{"formula": "amorphous Si3N4 with 4.3 NH2 and 4.3 NH per 100 Å² of surface", "case": "reaction RuO4 → RuO4* (in which the surface's Si-N bond parts) at a full inhibitor layer of pivalic acid (bound by tBuCOOH + NH2* → C5H9O2* + NH3; 3.4 per nm²), 1.16 nm² of surface per supercell", "xc": "HSE06-D3(BJ)//r²SCAN+rVV10", "remark": "not checked against measurements; a structure isn't fully relaxed; from a constrained structure, not a true saddle; its edge-sharing tetrahedra may be unusually reactive; one patch of a glass that a learned potential made; other bonds change too; the slab has a lower form", "ETS relative to the separated reactants [eV]": 2.42, "change in transition-state energy due to the inhibitor (inhibited − uninhibited, most favorable site on each) [eV]": 1.87}
{"formula": "a-SiO2 (4.1 OH/nm²)", "case": "reaction [CHO2]* + HfCp(NMe2)3 → NMe2* + [CHO2]Hf(C5H5)(NMe2)2 (HfCp(NMe2)3 = (cyclopentadienyl)tris(dimethylamido)hafnium) at a full inhibitor layer of HCOOH (bound by HCOOH + OH* → CHO2* + H2O; 4.1 per nm²), less one molecule per cell,, 1.45 nm² of surface per supercell", "xc": "optB88-vdW//r²SCAN+rVV10", "remark": "not checked against measurements; from a constrained structure, not a true saddle; one patch of a glass that a learned potential made; the slab has a lower form", "ETS relative to the separated reactants [eV]": -0.53, "activation barrier from the adsorbed state [eV]": 0.76}
{"formula": "clean (100)-oriented TiN surface", "case": "reaction [C4H10N]* + MoCl5 → Cl* + [C4H10N]MoCl4 at a full inhibitor layer of butylamine (bound by BuNH2 → C4H10N* + ½ H2; 5.6 per nm²), 1.78 nm² of surface per supercell", "xc": "optB88-vdW//r²SCAN+rVV10", "remark": "not checked against measurements; from a constrained structure, not a true saddle; the top may be a constrained point on the way into the layer", "ETS relative to the separated reactants [eV]": -0.62}
{"formula": "(0001) surface of wurtzite CoO bearing 5.7 bridging OH groups per square nanometre, representing cobalt native oxide", "case": "reaction O-H* + Hf(NMe2)4 → O-Hf(NMe2)3* + HNMe2 (Hf(NMe2)4 = tetrakis(dimethylamido)hafnium) at a full inhibitor layer of butanethiol (bound by BuSH + OH* → C4H9S* + H2O; 5.7 per nm²), less one molecule per cell,, 1.40 nm² of surface per supercell", "xc": "r²SCAN+rVV10", "remark": "not checked against measurements; from a constrained structure, not a true saddle", "ETS relative to the separated reactants [eV]": 2.88, "activation barrier from the adsorbed state [eV]": 3.45}
{"formula": "W (110), bare", "case": "reaction HfCp(NMe2)3 → Hf(C5H5)(NMe2)2* + NMe2* (HfCp(NMe2)3 = (cyclopentadienyl)tris(dimethylamido)hafnium) at a full inhibitor layer of ethanol (bound by EtOH → C2H5O* + ½ H2; 6.7 per nm²), less one molecule per cell,, 1.48 nm² of surface per supercell", "xc": "optB88-vdW//r²SCAN+rVV10", "remark": "not checked against measurements; a higher saddle may lie on the way; an unconfirmed saddle; the reference layer relaxed to a lower form", "ETS relative to the separated reactants [eV]": 2.61, "change in transition-state energy due to the inhibitor (inhibited − uninhibited, most favorable site on each) [eV]": 4.84}
{"formula": "bare Ru(0001)", "case": "reaction AlMe3 → C3H8Al* + H* (by C-H scission; AlMe3 = trimethylaluminium) at a full inhibitor layer of acetic acid (bound by AcOH → C2H3O2* + ½ H2; 7.6 per nm²), less one molecule per cell,, 1.57 nm² cell", "xc": "rev-vdW-DF2//r²SCAN+rVV10", "remark": "not checked against measurements; an unconfirmed saddle; the inhibitors move aside, over an unknown barrier", "ETS relative to the separated reactants [eV]": -0.09, "activation barrier from the adsorbed state [eV]": 0.46, "change in transition-state energy due to the inhibitor (inhibited − uninhibited, most favorable site on each) [eV]": 1.20}
{"formula": "bare Co(0001)", "case": "reaction HfCl4 → HfCl3* + Cl* at a full inhibitor layer of acetylacetone (enol) (bound by Hacac → C5H7O2* + ½ H2; 2.7 per nm²), less one molecule per cell,, 1.47 nm² cell", "xc": "rev-vdW-DF2//r²SCAN+rVV10", "remark": "not checked against measurements; from a constrained structure, not a true saddle", "ETS relative to the separated reactants [eV]": -1.53, "activation barrier from the adsorbed state [eV]": 0.44, "change in transition-state energy due to the inhibitor (inhibited − uninhibited, most favorable site on each) [eV]": 0.21}
{"formula": "Na2Si2O5 with an amorphous structure", "case": "reaction Si-O + H2O → Si-OH + H-O of one molecule with one Si-O bond, for cleavage of one 1.67 Å bond chosen for its low final-state energy, with attack on Si bound to 4 O and the leaving O bridging 2 Si and 1 Na at 92° and 150° to the cleaved bond", "xc": "rev-vdW-DF2 on r²SCAN+rVV10 geometries", "remark": "barely checked against measurements; a learned potential made the glass; other bonds change too; probably about 0.2 eV too low, to judge by coupled cluster on molecules; the search is unsure in glasses with a metal", "barrier height ΔE‡ relative to the infinitely separated molecule and glass [eV]": 0.72}
{"formula": "a-HfO2 (6.7 OH/nm²)", "case": "reaction Ru(EtCp)2 → Ru(EtCp)* + EtCp* (Ru(EtCp)2 = bis(ethylcyclopentadienyl)ruthenium), 1.19 nm² of surface per supercell", "xc": "optB88-vdW//r²SCAN+rVV10", "remark": "r2SCAN+rVV10 missed its lab check on barriers; one patch of a glass that a learned potential made; the saddle may be that of another motion", "ETS relative to the separated reactants [eV]": 1.61}
{"formula": "OH-terminated wurtzite ZnO(0001) with a bridging hydroxyl density of 5.6 nm⁻²", "case": "reaction HfCl4 → HfCl3* + Cl*, 1.08 nm² of surface per supercell", "xc": "r²SCAN+rVV10", "remark": "this method missed its lab check on barriers; the polar slab has an unscreened field", "ETS relative to the separated reactants [eV]": -3.34}
{"formula": "a-Al2O3 (7.2 OH/nm²)", "case": "reaction OH* + triazole → C2H2N3* + H2O (triazole = 1,2,4-triazole), 1.11 nm² of surface per supercell", "xc": "HSE06-D3(BJ)//r²SCAN+rVV10", "remark": "r2SCAN+rVV10 missed its lab check on barriers; a lower path may exist; one patch of a glass that a learned potential made; other bonds change too; the slab has a lower form", "ETS relative to the separated reactants [eV]": -0.53}
{"formula": "clean 2×1-reconstructed Si(001) surface containing rebonded SB steps", "case": "reaction SiH3CH3(g) → SiH2CH3* + H* (dissociative adsorption) at two neighbouring rebonded atoms at a step's foot (bare Si and bare Si), slab model with a 4.73 nm² lateral cell", "xc": "r²SCAN+rVV10", "remark": "this method missed its lab check on barriers; the steps were kept buckled, though a level form with spins is lower in some methods", "ETS relative to separated reactants [eV]": -0.40}
{"formula": "Cu (111), bare", "case": "reaction RuO4 → RuO4* (between the inhibitors) at a full inhibitor layer of trichloro(propyl)silane (bound by Si(nPr)Cl3 → SiC3H7Cl2* + Cl*; 2.0 per nm²), 1.48 nm² of surface per supercell", "xc": "r²SCAN+rVV10", "remark": "not checked against measurements; the inhibitors move aside, over an unknown barrier; the top may be a constrained point on the way into the layer", "ETS relative to the separated reactants [eV]": -0.43, "activation barrier from the adsorbed state [eV]": 0.25}
{"formula": "a-InGaZnO4 (6.9 OH/nm²)", "case": "reaction [C4H9S]* + Hf(NMe2)4 → NMe2* + [C4H9S]Hf(NMe2)3 (Hf(NMe2)4 = tetrakis(dimethylamido)hafnium) at a full inhibitor layer of butanethiol (bound by BuSH + OH* → C4H9S* + H2O; 5.2 per nm²), less one molecule per cell,, 1.16 nm² of surface per supercell", "xc": "optB88-vdW//r²SCAN+rVV10", "remark": "not checked against measurements; from a constrained structure, not a true saddle; one patch of a glass that a learned potential made; the slab has a lower form", "ETS relative to the separated reactants [eV]": 0.74, "activation barrier from the adsorbed state [eV]": 1.64}
{"formula": "clean Si(001)-(2×1) with one Sb substituted at the closest like top-layer site that is not bonded to the reaction site", "case": "reaction PH3(g) → PH2* + H* (dissociative adsorption) at the two atoms of one dimer (bare Si and bare Si), slab model with a 2.36 nm² lateral cell", "xc": "r²SCAN+rVV10", "remark": "this method missed its lab check on barriers", "ETS relative to separated reactants [eV]": -0.57, "Ea,rev [eV]": 1.87}
{"formula": "fluorinated silica glass (SiOF) at 7 at.% F (simulated as Si36F8O68)", "case": "reaction Si-F + H2O → Si-OH + HF of one molecule with one Si-F bond, for a single 1.58 Å bond judged typical, the attacked silicon binding fluorine at 1.58 Å and three oxygen atoms at 1.60, 1.61 and 1.61 Å, the leaving fluorine binding 1 Si", "xc": "r²SCAN+rVV10", "remark": "barely checked against measurements; the glass is a bond-switching model; probably about 0.2 eV too low, to judge by coupled cluster on molecules", "barrier height ΔE‡ relative to the infinitely separated molecule and glass [eV]": 0.86, "barrier to reaction from the molecule's energetically most favourable state beside the bond [eV]": 0.93}
{"formula": "hydroxylated m-ZrO2(-111) with 4.5 bridging OH/nm²", "case": "reaction O-H* + HfI4 → O-HfI3* + HI, 1.33 nm² of surface per supercell", "xc": "optB88-vdW//r²SCAN+rVV10", "remark": "r2SCAN+rVV10 missed its lab check on barriers; a lower path may exist; other bonds change too", "ETS relative to the separated reactants [eV]": -1.84}
{"formula": "hydrogenated amorphous silicon carbonitride (SiCN:H) with 39% H (modelled as Si36N22C28H54)", "case": "reaction Si-CH3 + H2 → Si-H + CH4 of one molecule with one Si-CH3 bond, at one 1.87 Å bond picked as typical, with the attacked Si bonded to 1 H and 3 C, and the leaving C to 3 H and 1 Si at angles of 105°, 113° and 114° to the bond", "xc": "PBE0-D3(BJ) on r²SCAN+rVV10 geometries", "remark": "barely checked against measurements; the glass is a bond-switching model; other bonds change too; probably about 0.2 eV too low, to judge by coupled cluster on molecules", "barrier height ΔE‡ relative to the infinitely separated molecule and glass [eV]": 2.66, "barrier to reaction from the molecule's energetically most favourable state beside the bond [eV]": 2.82}
{"formula": "borophosphosilicate glass with three B and two P to 14 Si (modelled as Si28B6P4O75)", "case": "reaction P=O + HF → P(F)-OH of one molecule with one P=O bond, at one 1.45 Å bond picked as typical, with the attacked P bonded to O at 1.45, O at 1.57, O at 1.57 and O at 1.58 Å, and the double bond's O to P at 1.45 Å, the 2nd of 2 such", "xc": "rev-vdW-DF2 on r²SCAN+rVV10 geometries", "remark": "barely checked against measurements; the glass is a bond-switching model; probably about 0.2 eV too low, to judge by coupled cluster on molecules", "barrier height ΔE‡ relative to the infinitely separated molecule and glass [eV]": 0.35, "barrier to reaction from the molecule's energetically most favourable state beside the bond [eV]": 1.13}
{"formula": "a-TiO2 (4.1 OH/nm²)", "case": "reaction O-H* + HfCl4 → O-HfCl3* + HCl at a full inhibitor layer of acetic acid (bound by AcOH + OH* → C2H3O2* + H2O; 4.1 per nm²), less one molecule per cell,, 1.46 nm² of surface per supercell", "xc": "HSE06-D3(BJ)//r²SCAN+rVV10", "remark": "not checked against measurements; one patch of a glass that a learned potential made", "ETS relative to the separated reactants [eV]": -0.78, "activation barrier from the adsorbed state [eV]": 0.57, "change in transition-state energy due to the inhibitor (inhibited − uninhibited, most favorable site on each) [eV]": 0.89, "ΔE_rxn (separated reactants → adsorbed products) [eV]": -0.94, "E(separated products) − E(separated reactants) [eV]": -0.60}
{"formula": "SrTiO3 with an amorphous structure", "case": "reaction Sr-O + H2O → Sr-OH + H-O of one molecule with one Sr-O bond, avg. over 3 typical bond sites", "xc": "r²SCAN+rVV10", "remark": "barely checked against measurements; a learned potential made the glass; probably about 0.2 eV too low, to judge by coupled cluster on molecules; the search is unsure in glasses with a metal; at some sites the attacked bond doesn't fully break; at some sites a higher saddle may lie on the way", "barrier height ΔE‡ relative to the infinitely separated molecule and glass [eV]": 0.09}
{"formula": "Hf2Si2O5N2 with an amorphous structure", "case": "reaction Si-N + NH3 → Si-NH2 + H-N of one molecule with one Si-N bond, one representative bond, length 1.69 Å, reacting Si center with 2 O and 2 N neighbors, departing N with 3 Si at 120° and 151° relative to the bond", "xc": "r²SCAN on r²SCAN+rVV10 geometries", "remark": "barely checked against measurements; a learned potential made the glass; other bonds change too; probably about 0.2 eV too low, to judge by coupled cluster on molecules; the search is unsure in glasses with a metal; the attacked bond doesn't fully break", "barrier height ΔE‡ relative to the infinitely separated molecule and glass [eV]": 2.56}